First-principles data

When a Ga atom occupying a Si lattice site next to a vanadium atom occupying a Si lattice site in 4H-SiC (4H host, one h and one k site of the Si sublattice, -1 charge state, spin-1/2, near-Cs symmetry) is calculated with PBEsol on HSE06 geometries, the net spin on all the C atoms is -0.01 electrons, the net spin on all the Ga atoms is 0.00 electrons, the net spin on all the Si atoms is 0.10 electrons and the net spin on all the V atoms is 0.91 electrons.